DFT results

According to r²SCAN, Sr2CaZn [P4/mmm] has a ΔE<sub>f</sub> of -0.1 eV per atom.

At the HSE level, AgSnAsTe<sub>3</sub> [P2<sub>1</sub>/m] shows a calculated energy band gap of 0.7 eV.

According to r2SCAN+U, Tl<sub>2</sub>BaNp<sub>3</sub>O<sub>12</sub> [C2/m] has a net magnetic moment μ of 0.1 Bohr magnetons per atom.

According to r2SCAN+rVV10 shifted to the HSE06 gap, Na2CeYSe4 [P2/m] has a refractive index in the long-wavelength limit of 2.17, an optical dielectric constant of 4.70, a real part of the complex refractive index at 589 nm of 2.24, an optical anisotropy Δn in the long-wavelength limit of 0.105, a Δn at 589 nm of 0.125 and an Abbe number of 20.

At the r²SCAN level, Gd3Lu13O24 [C2] shows an effective electron mass at 3° to the a direction of 0.50 m₀ and a conduction-band effective mass normal to that direction of 0.51 m₀.

At the r²SCAN level, VW [P4/nmm] shows a mean interband ε″ (800–2500 nm) of 30.

At the r²SCAN level, ordered Hf<sub>2.5</sub>Zr<sub>0.5</sub>Ru<sub>2</sub> [P4/mmm] shows a ⟨V<sub>Bader</sub>⟩(Hf) of 14.7 Å^3, a ⟨V<sub>Bader</sub>⟩(Zr) of 20.1 Å^3 and a ⟨V<sub>Bader</sub>⟩(Ru) of 21.3 Å^3.

According to r²SCAN, BaZnGa<sub>2</sub>Ge [Imm2] has a NN Ga–Ge separation of 2.59 Å, a shortest Ga–Ga distance of 2.62 Å, a NN Zn–Ga separation of 2.62 Å and a NN Ba–Ge separation of 3.46 Å.

According to r²SCAN, ZrAuZn [P6<sub>3</sub>/mmc] has a free-carrier plasma energy without interband screening of 5.36 eV, a lowest bare plasma energy over all polarisations of 3.57 eV, a lowest plasmon energy of 14.16 eV, a −Re(ε)/Im(ε) at a wavelength of 633 nm of 0.10, a percentage of solar radiation absorbed by an opaque slab of 38 % and a daylight transmittance of a 10 nm film of 22 %.

According to r2SCAN+rVV10, In<sub>2</sub>Te<sub>2</sub>S [I4<sub>1</sub>md] has an occupied Te 5p band center relative to the valence band maximum of -2.27 eV, a 3p-projected electron count per S site in the occupied bands of 4.7 and an occupied S 3p band center relative to the valence band maximum of -2.18 eV.

At the r²SCAN level, AuCu3-type USn<sub>3</sub> shows a free-carrier plasma energy without interband screening of 5.66 eV, a −Re(ε)/Im(ε) at a wavelength of 633 nm of 0.43, a percentage of solar radiation absorbed by an opaque slab of 30 %, a daylight transmittance of a 10 nm film of 17 % and a mean interband ε″ (800–2500 nm) of 48.

According to r²SCAN, Sc<sub>3</sub>IrAl<sub>3</sub>Ge<sub>2</sub> [P-62m] has an Im ε<sub>inter</sub> at ħω = 0.5 eV of 9.0, an Im ε<sub>inter</sub> at ħω = 0.75 eV of 5.5, an Im ε<sub>inter</sub> at ħω = 1 eV of 7.8, an Im ε<sub>inter</sub> at ħω = 1.25 eV of 24, an Im ε<sub>inter</sub> at ħω = 1.5 eV of 19 and an Im ε<sub>inter</sub> at ħω = 2 eV of 20.

According to r²SCAN, Sr<sub>3</sub>W<sub>2</sub>O<sub>9</sub> [C2/c] has a V<sub>zz</sub> at the W nucleus of 25.3 ×10²¹ V/m² and an asymmetry parameter of the electric field gradient at W of 0.87.

According to r²SCAN, AcNiZn<sub>2</sub> [Cmcm] has a 3d-projected electron count per Zn site in the occupied bands of 9.9 and a mean energy of the filled zinc 3d states measured from the Fermi level of -7.33 eV.

At the HSE level, Lu<sub>2</sub>SiAt<sub>2</sub> [R-3m] shows a calculated energy band gap of 0.4 eV.

According to r²SCAN, Mg<sub>4</sub>MoRh<sub>5</sub> [P4/mmm] has a Re(ε) at 633 nm of -5.4 and an optical dielectric constant (imaginary part, 633 nm) of 19.